formula; space group; system; functional; remark; γ_surf [J/m^2]
tetragonal V8Mo (100) surface; I4/mmm; 17.9 Å thick layer; r2SCAN; -; 2.70
cubic Cs2TaBr6 (110) surface; Fm-3m; 11.3 Å thick layer; MACE-MPA-0 (machine-learned potential); -; 0.08
orthorhombic MgIn3Sn2 (010) surface; Cmmm; 21.4 Å thick layer; r2SCAN+SOC; doubtful: it includes the strain energy of another functional's geometry; 0.29
monoclinic Mg4CuGa (001) surface; C2/c; 9.5 Å thick layer; HSE06; doubtful: it includes the strain energy of another functional's geometry; 0.86
monoclinic HgZn4S3Te2 (010) surface; Cm; 6.1 Å thick layer; HISS; doubtful: it includes the strain energy of another functional's geometry; 0.34
tetragonal Pt5PdZn4 (101) surface; P4/mmm; 11.1 Å thick layer; HISS; doubtful: it includes the strain energy of another functional's geometry; 1.89
monoclinic Fr5Br2I3 (110) surface; C2/m; 5.1 Å thick layer; PBEsol; -; 0.16
tetragonal Ba2HfS2Se2 (100) surface; I4/mmm; 12.3 Å thick layer; PET-OMat-S (machine-learned potential); -; 0.47
hexagonal ZrOsAs (10-10) surface; P-62m; 11.3 Å thick layer; HSE06; doubtful: it includes the strain energy of another functional's geometry; 2.28
perovskite BaHfS3 (001) surface; -; 6.9 Å thick layer; PBEsol; doubtful: the cells may differ in a second way, such as a distortion that only some of them made, so their differences needn't come from the stated change; 0.59
orthorhombic Ti2ZnO (001) surface; Cmcm; 8.2 Å thick layer; LDA; doubtful: it includes the strain energy of another functional's geometry; 1.74
tetragonal LaZn3Si (100) surface; I4mm; 4.2 Å thick layer; HSE06; doubtful: it includes the strain energy of another functional's geometry; 1.21
wurtzite AlAs; P63mc; (11-20) surface, 14.0 Å film; rSCAN; doubtful: it includes the strain energy of another functional's geometry; 0.77
orthorhombic Ti2Ta2Zn (010) surface; Fmmm; 8.7 Å thick layer; HISS; doubtful: it includes the strain energy of another functional's geometry; 2.23
monoclinic Sr3RuC4 (010) surface; C2/m; 9.4 Å thick layer; r2SCAN+SOC; doubtful: it includes the strain energy of another functional's geometry; 1.21
monoclinic Sr4BiBr5 (100) surface; C2/m; 9.2 Å thick layer; r2SCAN+D4; -; 0.22
CaAg3Ga3; P21/m; (001) surface, 8.9 Å film; PBEsol; -; 0.96
MnPd2Sn; Fm-3m; (110) surface, 8.9 Å film; HSE06; doubtful: it includes the strain energy of another functional's geometry; 1.06
monoclinic InAl4P2As3 (010) surface; Cm; 6.0 Å thick layer; PBEsol; -; 0.86
hexagonal Ni3GeSi (11-20) surface; P-6m2; 5.7 Å thick layer; r2SCAN; -; 1.70
hexagonal Sr2Zn2GeSn (11-20) surface; P-6m2; 4.5 Å thick layer; MACE-MPA-0 (machine-learned potential); -; 0.74
tetragonal SrPtCuAs2 (100) surface; P4/nmm; 6.5 Å thick layer; r2SCAN+SOC; doubtful: it includes the strain energy of another functional's geometry; 0.87
monoclinic BaSr3Cu2 (110) surface; C2/m; 4.2 Å thick layer; HSE06; doubtful: it includes the strain energy of another functional's geometry; 0.46
orthorhombic PdAg5 (100) surface; Cmmm; 8.1 Å thick layer; r2SCAN; -; 1.10
trigonal CsScCdBr6 (11-20) surface; P312; 14.0 Å thick layer; HISS; doubtful: it includes the strain energy of another functional's geometry; 0.12
monoclinic BaSF (100) surface; C2/m; 11.7 Å thick layer; HSE12s; doubtful: it includes the strain energy of another functional's geometry; 0.63
Al2PN; Cm; (010) surface, 15.6 Å film; r2SCAN; -; 1.05
tetragonal LaCo2SiP (100) surface; I4mm; 3.9 Å thick layer; MACE-MPA-0 (machine-learned potential); -; 1.53
monoclinic NbWAl6 (010) surface; C2/m; 7.7 Å thick layer; r2SCAN; -; 1.94
Ba2PbF6; Immm; (100) surface, 6.4 Å film; HISS; doubtful: it includes the strain energy of another functional's geometry; 0.42
Sc3Ga2N5; Immm; (010) surface, 6.7 Å film; MACE-MPA-0 (machine-learned potential); -; 1.04
ScSeS; P-1; (010) surface, 9.6 Å film; r2SCAN+SOC; doubtful: it includes the strain energy of another functional's geometry; 0.29